At the DFT-r2SCAN level, NiAgO2 (P2/m) shows an average distance d_avg from Ni to the 4 nearest atoms of 1.858 angstrom. According to DFT-PBEsol, La₂NiPdMn₂Ge₄ (C222) has an average distance d_avg from Ni to the 4 nearest atoms of 2.386 angstrom. At the DFT-r2SCAN level, Ti3Ni2PdGe3 (Amm2) shows an average distance d_avg from Ni to the 4 nearest atoms of 2.388 angstrom.